formula, symmetry, case, method, remark, result
CuFeBr₃I, P1, "Se_Br (site 2 of 3), on 1 of 12 sublattice sites", r2SCANh, doubtful, calculated width of the largest electronic gap close to EF 0.912 eV; calculated occupied-unoccupied gap 0.912 eV; cell spin magnetic moment 1 μB
YSc7, Fm-3m, "Zr substituting for Y, 1 in 4", TM, doubtful: it includes the strain energy of another functional's geometry, energy of substitution -0.23 eV
Mn2Rh3Ge, Cmmm, -, HSE06, -, net magnetization 1.60 μB/atom
TiVO₄ (titanium vanadium oxide), -, "thin film exposing the (110) face, ~14 Å thick ({112} of the parent tetragonal lattice), outermost O replaced by S", HSE06, -, calculated electronic band gap 0.00 eV